[HSE06 hybrid DFT] Cu7In [Fm-3m, cubic], at the lattice parameters of Pt7In: density of states within about 0.2 eV of the Fermi level = 0.174 states/eV per atom
[GGA-PBEsol] WAl2 [Cmcm, orthorhombic], pressurized to 1.5 GPa: density of states within about 0.2 eV of the Fermi level = 0.267 states/eV per atom
[MVS] Lu2N [R-3m, rhombohedral]: density of states within about 0.2 eV of the Fermi level = 0.678 states/eV per atom
[WC] Ti2MoCu [P4/mmm, tetragonal]: density of states within about 0.2 eV of the Fermi level = 0.996 states/eV per atom, mean Fermi velocity = 3.094 10⁵ m/s
[HSE03] YPd2Al [P63/mmc, hexagonal]: density of states within about 0.2 eV of the Fermi level = 0.483 states/eV per atom
[GGA-PBEsol] Ba3CoN2O [P4/mmm, tetragonal]: density of states within about 0.2 eV of the Fermi level = 0.418 states/eV per atom, spin polarisation near the Fermi level = 73.21 %, shear modulus (Hill average) = 29.38 GPa, Young's modulus (Hill average) = 77.35 GPa, elastic constant C11 = 105.5 GPa, elastic constant C12 = 50.32 GPa
[LDA+SOC] Ca4AuGa [P4/mmm, tetragonal], at the lattice parameters of Sr4AuGa: density of states within about 0.2 eV of the Fermi level = 0.807 states/eV per atom
[HSE06 hybrid DFT] Ti3Nb2Cu [P4/mmm, tetragonal]: density of states within about 0.2 eV of the Fermi level = 1.123 states/eV per atom
[GGA-PBEsol] CdPtNiZn [I-4m2]: density of states within about 0.2 eV of the Fermi level = 0.340 states/eV per atom, mean Fermi velocity = 7.705 10⁵ m/s, shear modulus (Hill average) = 45.71 GPa, Young's modulus (Hill average) = 125.6 GPa, elastic constant C11 = 193.7 GPa, elastic constant C12 = 147.4 GPa
[TASK] TiTa2Ir [P42/mmc, tetragonal]: density of states within about 0.2 eV of the Fermi level = 0.640 states/eV per atom
[GGA-PBEsol] VPtGa2 [P4/mmm, tetragonal]: density of states within about 0.2 eV of the Fermi level = 0.656 states/eV per atom, mean Fermi velocity = 3.421 10⁵ m/s, shear modulus (Hill average) = 49.82 GPa, Young's modulus (Hill average) = 136.8 GPa, elastic constant C11 = 317.9 GPa, elastic constant C12 = 65.69 GPa
[AM05] Ti4NbCo5 [P4/mmm, tetragonal]: density of states within about 0.2 eV of the Fermi level = 1.093 states/eV per atom, spin polarisation near the Fermi level = 6.34 %, largest spin moment on one atom = 0.603 μB
[HSE06 hybrid DFT] LaNiAs [P63/mmc, hexagonal]: density of states within about 0.2 eV of the Fermi level = 0.146 states/eV per atom
[r2SCAN meta-GGA] CeAu2Cd [Fm-3m, cubic]: density of states within about 0.2 eV of the Fermi level = 0.926 states/eV per atom, spin polarisation near the Fermi level = 20.80 %, largest spin moment on one atom = 0.977 μB
[r2SCAN+SOC] TaMo7 [P4/mmm, tetragonal]: density of states within about 0.2 eV of the Fermi level = 0.482 states/eV per atom
[AM05] W2Pt [I4/mcm, tetragonal]: density of states within about 0.2 eV of the Fermi level = 0.650 states/eV per atom